Crystal  Symmetry  Theory  Onset of direct absorption at 1 per μm [eV]  Calculated onset above band gap [eV]  Onset of direct absorption at 10 per μm [eV]  Direct absorption at 589 nm [per μm]  Efficiency of an ideal solar cell 0.5 μm thick by direct absorption [%]
Ce1 Fr1 Se3 Zn1  Cmcm, orthorhombic  r2SCAN+rVV10 shifted to the HSE06 gap  3.12  0.08  4.85  0.00  1.6
Al4 C1 N2 O1  I-42m, tetragonal  r2SCAN shifted to the HSE06 gap  4.22  1.20  4.68  0.00  0.0